DFT results

When the gas-phase dissociative electron attachment e⁻ + Ge(OMe) → Ge + OCH3⁻ is calculated with r2SCAN-D4//ωB97X-D3(BJ) (remark: not checked against measurements; an atom's spin-orbit lowering may be too small), the thermochemical threshold energy at 0 K is 2.21 eV.
We ran B2GP-PLYP-D3(BJ)//ωB97X-D3(BJ) on Cl⁻ formation from gaseous CoOCl by electron-induced ion-pair dissociation, leaving CoO⁺ (remark: not checked against measurements) and found that its thermochemical threshold energy at 0 K is 9.28 eV.